zinc-blende CSi, substitutional Mg on the Si site, net magnetization 1 μB (q = -1), 0 μB (q = -2)
functional: HSE06 + one-dimensional multiphonon theory
remark: such values missed their lab check badly, and real capture can be far faster
direct multiphonon capture cross-section at 300 K (electron capture at charge -1): 5.6e-20 cm²
direct multiphonon capture cross-section at 150 K (electron capture at charge -1): 1.4e-20 cm²
direct multiphonon capture cross-section at 450 K (electron capture at charge -1): 1.3e-19 cm²
direct multiphonon capture coefficient at 300 K (electron capture at charge -1): 1.2e-12 cm³/s
activation energy of the capture cross-section near 300 K (electron capture at charge -1): 0.05 eV